DFT results

Task: estimate the DFT (LDA) result for a (11-20) slab of InAl2BSb4 (#160) (8.4 Å film).
Answer: electron affinity 4.32 eV

Q: What does PBE+D3(BJ) give for a sheet of rhombohedral Bi2Se3 (R-3m) (2 layers)?
A: The mean electron effective mass is 0.10 electron masses.

Task: estimate the PET-MAD-S 1.6 (machine-learned potential) result for Pb6SeS2Te3 (Cm).
Answer: formation energy -0.59 eV per atom

Task: estimate the PET-OMAD-S (machine-learned potential) result for an atomically thin sheet of Ga2TeSe.
Answer: mean in-plane Young's modulus of the sheet 59.53 N/m